Simulation summary

Q: What does r2SCAN give for Sn in solid solution in cubic nickel monoaluminide (NiAl) (space group Pm3̄m, no. 221) (element-rich limits at μi = μi(pure element) or where a vacancy formation energy reaches zero, other compounds neglected) (remark: this method missed its lab check; this route is in doubt)?
A: The equilibrium activation energy of diffusion by Ni vacancies, from its most stable site (Ni-rich) is 6.38 eV, the equilibrium activation energy of diffusion by Al vacancies, from its most stable site (Ni-rich) is 2.75 eV, the equilibrium activation energy of diffusion by Ni vacancies, from its most stable site (Al-rich) is 3.21 eV and the equilibrium activation energy of diffusion by Al vacancies, from its most stable site (Al-rich) is 3.80 eV.